- barium osmium bismuth oxide BaOsBiO₆ in No. 149, neutral copper interstitial, 27-atom cell, from the pure elements: OFR2 (remark: doubtful: it includes the strain energy of another functional's geometry) formation energy 1.7 eV
- titanium niobium germanide TiNb₂Ge₂ in No. 127, neutral niobium vacancy, 30-atom cell, from the pure elements: MACE-MPA-0 (machine-learned potential) formation energy 1.8 eV